Calculated properties

Formula & Symmetry & Case & Theory & Remark & Result \\
\hline
aluminum nitride (AlN) & P6$_{3}$mc & ordered alloy with Sc substituting for 1 of 8 Al atoms, hexagonal wurtzite, P3m1-symmetric Al$_{7}$ScN$_{8}$ cell with no net charge, shear deformation in the (10$\bar{1}$0)[$\bar{1}$2$\bar{1}$0] system, otherwise stress-free & PBEsol & - & true shear stress τ at γ = 19.6% 11.7 GPa; true shear stress τ at γ = 21% 11.7 GPa; true shear stress τ at γ = 22.8% 11.4 GPa; true shear stress τ at γ = 24.5% 10.9 GPa \\
diamond cubic silicon & - & substitutional tin dopant, charge-neutral & PBEsol (partly with r²SCAN force constants) + T-matrix & not checked against measurements & phonon-scattering resonance frequency f$_{res}$ 2.4 THz \\
gas-phase reaction SiMe3Cl → SiMe2Cl + Me & - & - & a collision-limit estimate on ωB97M(2)//PBE0-D3(BJ) & not checked against measurements & common logarithm of an upper bound on the high-pressure-limit rate constant in s⁻¹ at 200 °C -24.6; common logarithm of an upper bound on the high-pressure-limit rate constant in s⁻¹ at 300 °C -17.0; common logarithm of an upper bound on the high-pressure-limit rate constant in s⁻¹ at 400 °C -11.7 \\
C at the Σ9 (221)[1$\bar{1}$0] symmetric tilt grain boundary in fcc Ir & - & interstitial solute, 2.25×10¹⁴ atoms/cm² & r²SCAN + Landauer transport & this method missed its lab check on pure metals' clean boundaries; may not be converged & change in specific resistance relative to the clean grain boundary 0.069 fΩ m²; resistance-area product 0.704 fΩ m²; R̄ 58.0 %; Landauer conductance per unit cross-sectional area 0.8239 ×10¹⁵ S/m² \\
fluorosilicate glass (SiOF) with 7% F (modelled as Si36F8O68) & - & reaction Si-O + HCl → Si-Cl + H-O of one molecule with one Si-O bond, at one 1.62 Å bond picked for a low transition state, with the attacked Si bonded to 4 O, and the leaving O to 2 Si at an angle of 131° to the bond & r²SCAN+rVV10 & not checked against measurements; the glass is a bond-switching model & reactant complex energy with respect to the isolated molecule and the empty glass -0.37 eV \\
clean Si(001)-2×1 & - & reaction 2 Bi (top layer) → Bi2(g) + a dimer vacancy (desorption of a group V dimer) at the two atoms of one dimer (bare Bi and bare Bi), 2.36 nm² cell & HSE06-D3(BJ)//r²SCAN+rVV10 & not checked against measurements; its electronic state is in doubt & reaction energy including product desorption 6.34 eV \\
β-gallium oxide & - & aluminum–vacancy defect pair (Al$_\text{Ga}$–V$_\text{Ga}$), lowest-energy state along the hop path & r²SCAN & depends on the cell's size; a rival form or path lies close; not checked against measurements & lowest diagonal component of the elastic dipole tensor in its principal axes, for charge state -3 and a Fermi level at the valence band edge (positive if it swells the crystal) -10.4 eV; intermediate principal double-force moment of the defect (elastic dipole, positive = expansive), charge -3, Fermi level at the top of the valence band 4.9 eV; largest principal elastic dipole component, q = -3, Fermi level referenced to and set at the VBM (positive sign for lattice dilation) 7.0 eV \\
In-Ga-Zn oxide (amorphous, 2:1:3 metal atomic ratio) & - & O atom (bonded to 2 In and 2 Zn; 3.65 Å from the defect) at an O vacancy (charge +2; the missing O was bonded to 1 In, 1 Ga and 2 Zn; nearest metals Zn at 2.1 Å, Zn at 2.1 Å, In at 2.4 Å, Ga at 2.6 Å and In at 3.0 Å) & r²SCAN & such values missed their lab check; a learned potential made the glass & electric quadrupole coupling constant C_Q of the O-17 nucleus -3.35 MHz; EFG asymmetry parameter η 0.47 \\
aqueous cleavage of the Si-Cl bond of Si(OSiH3)(OH)2-Cl (a cluster model of SiO2 with leftover Cl) by water & - & in neat water with 3 additional explicit waters, direct route without adduct formation & ωB97M-V/SMD//B3LYP-D4 & this method missed its lab check & electronic energy of the pre-reaction complex with respect to the separated reactants -41.1 kJ/mol; electronic energy of the transition state relative to the separated reactants (Si-O forms, Si-Cl breaks and H transfer) -8.8 kJ/mol; electronic energy of the post-reactive complex measured from the reactants at infinite separation -78.7 kJ/mol \\
dissociation of adsorbed PF into adsorbed F and P on Al/Rh-terminated RhAl(110) & - & - & harmonic transition-state theory on r²SCAN+rVV10//rev-vdW-DF2 & the same calculation in rev-vdW-DF2 missed its lab check on barriers; the path may rise further; only an estimate, as no saddle converged & base-10 logarithm of the forward reaction rate constant in s⁻¹ at 200 °C 10.2; base-10 logarithm of the forward reaction rate constant in s⁻¹ at 300 °C 10.6; base-10 logarithm of the forward reaction rate constant in s⁻¹ at 400 °C 10.9; log10 of the reverse reaction rate per site in s⁻¹ at unit coverages and 300 °C 8.2 \\
a-In-Zn-O (cation ratio In:Zn = 1:1) & - & In atom (bonded to 6 O at 2.12 to 2.28 Å), quenched sample no. 4, free of defects & r²SCAN & such values missed their lab check, which had only other elements; a learned potential made the glass & ¹¹⁵In quadrupolar coupling constant C_Q 149 MHz; EFG asymmetry parameter η 0.56 \\
BaIn$_{2}$ & Imma & structure optimized with r2SCAN, axes chosen so that c > b > a & r²SCAN with spin–orbit coupling + Boltzmann transport with a constant mean free path & the same calculation in r2SCAN missed its lab check & ordinary R$_{H}$ at 295 K (H ∥ a, low-field limit, negative if electron-like) 8.21 ×10⁻¹⁰ m³/C; ordinary Hall coefficient R$_{0}$ at 295 K in a weak field parallel to b (negative for electron-like carriers) 16.4 ×10⁻¹⁰ m³/C; initial slope dρ_H/dB of the ordinary Hall resistivity at 295 K for B ∥ c (negative if electron-like) 3.98 ×10⁻¹⁰ m³/C; ordinary Hall effect (OHE) coefficient averaged over orientations at 295 K (weak field, negative for electrons) 9.54 ×10⁻¹⁰ m³/C \\
one Nb atom on free-standing monolayer 1H-MoS2 with a vacancy of one Mo and all its six S neighbours & - & - & HSE06+rVV10 on r²SCAN+rVV10 geometries & not checked against measurements; the empty opening is metastable; leaving the opening costs more & out-of-plane migration barrier through the layer from the landing site 0.44 eV \\
H interstitial in 2:2:1 (In:Ga:Zn) amorphous In-Ga-Zn oxide & - & sample #5, 168 atoms & r²SCAN + transition-state theory & a learned potential made the glass; the activation energy is too high, to judge by measurements & E$_{a}$ of defect diffusion in charge state +1, 100–400 °C 1.07 eV; common logarithm of the pre-exponential diffusion constant D₀ in cm² s⁻¹, charge state +1, 100 to 400 °C -1.5 \\
a shorted capacitor of polar (Pca21) Hf0.5Zr0.5O2 (001) between Mo(110) electrodes & - & 8 cation planes thick, ordered alloy, bcc Mo strained to fit the film, abrupt single-domain model, polarization counted from cubic fluorite, with 1/2 O added for each outermost cation at its top interface, polarized away from the top interface, at the interface that the polarization points away from & r²SCAN+rVV10 & not checked against measurements & height of the first electrode layer above the film's outermost cations 3.02 Å; interface-plane rumpling on the electrode side 0.36 Å; QTAIM charge per unit area on the closer half of the electrode 6.59 e/nm²; mean O Bader charge (outermost O sites of the film) -1.23 e; signed distance from the film's outermost cation plane to its outermost oxygen atom (outward positive) 1.79 Å \\
cubic gallium phosphide & - & substitutional copper impurity at the gallium site & r²SCAN with HSE06 band edges & a further charge may be stable; this method missed its lab check & lowest thermodynamically stable charge state -2 e \\
heterostructure of SiO$_{2}$ on 4H-SiC with (1$\bar{1}$00) substrate orientation & - & O atom (bonded to 1 H at 1.04 Å, 1 C at 1.53 Å and 1 Si at 1.79 Å; bonded to the added H; 0.3 Å into the amorphous SiO2 from the interface) at interstitial H (charge +1; 0.5 Å into the amorphous SiO2 from the interface) in a stack & HSE06 ΔSCF & atoms' shifts narrowly missed their lab check; one small model of the interface & O 1s binding energy shift relative to the average inside the defect-free amorphous SiO$_{2}$ 2.38 eV \\
O vacancy with 2 added F near the a-SiO$_{2}$/a-InGaZnO$_{4}$ interface (model 2) & - & 3.2 Å into the a-InGaZnO$_{4}$ from interface 1 & HSE06 & one site in one model; a nearby site is lower; a lower state of another sort isn't counted; a lower structure may be missing; includes a wider rearrangement of the stack; not checked against measurements & binding energy relative to 2 separated F interstitials 7.0 Å deep in amorphous InGaZnO$_{4}$ (positive for binding), with the Fermi level at the a-InGaZnO$_{4}$ VBM -2.63 eV; binding energy, positive = bound, referenced to 2 separate F interstitial atoms 7.0 Å into the amorphous InGaZnO$_{4}$, at E$_{F}$ = E$_{mid}$(a-InGaZnO$_{4}$) 3.53 eV \\
wurtzite GaN with B on 16.7% of the cation sites & - & (0001) film at -1% biaxial strain, one quasi-random Ga40B8N48 cell, uniform polarization reversal through the layered hexagonal structure & r²SCAN+rVV10 & not checked against measurements & transition-state energy for polarization switching, relative to the initial polar state 439.2 meV per formula unit; energy of the switched state relative to the initial state, with the dopant sites unchanged 4.9 meV per formula unit \\
Σ11 (441)/(-2-25)[1-10] asymmetric tilt grain boundary in rock-salt TiN & - & - & PBEsol + Landauer transport & the same calculation in r2SCAN missed its lab check on pure metals' clean boundaries & resistance-area product 1.79 fΩ m²; electron reflection coefficient R (mean), (441) side incidence 69.6 %; electron reflection coefficient R (mean), ($\bar{2}$$\bar{2}$5) side incidence 69.1 %; Landauer conductance per unit cross-sectional area 0.3881 ×10¹⁵ S/m² \\
amorphous In-Ga-Zn oxide (In:Ga:Zn = 1:3:2) & - & 96 O atoms, defect-free, quenched sample 3 & r²SCAN & not checked against measurements; a learned potential made the glass & mean initial-state O 1s BE shift from the all-site mean for the 5 sites with 2 In, 1 Ga and 1 Zn nearest neighbours 0.09 eV; initial-state contribution to the oxygen 1s binding-energy shift, averaged over the 10 sites bonded to 1 indium and 2 gallium atoms and referenced to the average of all oxygen sites -0.05 eV; mean initial-state O 1s BE shift from the all-site mean for the 7 sites with 1 In, 2 Ga and 1 Zn nearest neighbours 0.22 eV; mean initial-state O 1s BE shift from the all-site mean for the 11 sites with 1 In, 1 Ga and 1 Zn nearest neighbours -0.21 eV; mean initial-state O 1s BE shift from the all-site mean for the 4 sites with 1 In, 1 Ga and 2 Zn nearest neighbours 0.38 eV \\
clean Si(001)-(2×1) with the top three layers replaced by Ge & - & reaction SiHCl3(g) → SiHCl2* + Cl* (dissociative adsorption; the two halves go to the two atoms of one dimer) at whichever two nearby dimer atoms give the lowest path (bare Ge and bare Ge), A = 2.36 nm² per surface cell & r²SCAN+rVV10 & - & TS distance between the Si and Ge atoms that become bonded 2.64 Å; TS distance between the Cl and Ge atoms that become bonded 2.48 Å; TS bond length of the Si–Cl bond that is cleaved 2.24 Å; lower limit of the transition-state imaginary frequency 31 cm-1 \\
NaSi6 & Cmcm & r2SCAN structure, axes a < b < c & HSE06 + Boltzmann transport with a constant mean free path & not checked against measurements & relative resistivity change in a transverse magnetic field (orbital effect, averaged over three axes, B times mean free path of 100 T nm) 0.84 %; relative resistivity change in a transverse magnetic field (orbital effect, averaged over three axes, B times mean free path of 1000 T nm) 38 %; orbital magnetoresistance with field parallel to current (average of three axes, B times mean free path = 100 T nm) 0.46 %; orbital magnetoresistance with field parallel to current (average of three axes, B times mean free path = 1000 T nm) 21 % \\
N_O defect in a-In-Ga-Zn-O with a cation ratio of In:Ga:Zn = 10:1:1 & - & O site, originally CN = 4 with r(O–In) = 2.11, 2.18, 2.20, 2.44 Å & DD-PBE0 & a learned potential made the glass; not checked against measurements, and a related check on crystals missed; one site in one model & O vacancy filling energy relative to ½N$_{2}$ (q = 0 empty, q = -1 filled, E$_{F}$ at the CBM, negative if exothermic) 0.70 eV; O vacancy filling energy relative to ½N$_{2}$ (q = +2 empty, q = -1 filled, E$_{F}$ at the CBM, negative if exothermic) 0.74 eV \\